Calculated properties

Ba$_2$TcH$_7$ (space group Cm, monoclinic) by HSE => lowest optical phonon at the zone centre (negative if imaginary) 46.29 cm⁻¹